Computed values

NbTaI6Br2 (C2, no. 5) by LDA (remark: doubtful: it includes the strain energy of another functional's geometry) => alloy formation enthalpy from the C2/m parent compounds TaI3Br and NbI3Br -1.675 meV/atom